First-principles data

With harmonic transition-state theory on optB88-vdW//rev-vdW-DF2, we obtain for the reaction AlH(CH₃)₂* + IrCl(CO)₃* → AlH(CH₃)₂Cl* + Ir(CO)₃* on the Al/Ir-terminated IrAl(110) surface (remark: the same calculation in rev-vdW-DF2 missed its lab check on barriers; a bond is so stretched that an adsorbate may be little more than its pieces; the barrier may be far too high, as the path may not begin at the reactant's lowest pose; only an estimate, as no saddle converged) a log10 k_fwd (s⁻¹ per site, unit coverages) at 200 °C of 3.5, a log10 k_fwd (s⁻¹ per site, unit coverages) at 300 °C of 5.0, a log10 k_fwd (s⁻¹ per site, unit coverages) at 400 °C of 6.1 and a log10 of the site-normalized backward rate constant in s⁻¹ at unit coverages, 300 °C of -0.9.
Calculations on an In atom (neighbours O at 2.10, 2.11, 2.14, 2.21 and 2.38 Å; nearest metal Zn at 2.75 Å; 5.88 Å from the defect) at an O vacancy holding one H (charge 0; as H on metal; the missing O was bonded to 2 In and 1 Ga; nearest metals Ga at 1.6 Å, In at 2.3 Å, In at 3.2 Å, Ga at 3.3 Å and In at 3.6 Å) in low-density a-InGaZnO₄ (ρ = 4.75 g/cm³) with HSE06 on r²SCAN geometries (remark: not checked against measurements; a learned potential made the glass; this method's Ga and In couplings were 30 to 70% too small in two measured radicals; the isotropic part lacks core polarization; this form is never the stable one in HSE06) yield a ¹¹⁵In isotropic hyperfine coupling constant of 105 MHz, a ¹¹⁵In A-tensor principal value (smallest by absolute value) of 101 MHz, a ¹¹⁵In HFCC (intermediate-magnitude principal component) of 101 MHz and an A_max(¹¹⁵In) (hyperfine principal value of largest magnitude) of 112 MHz.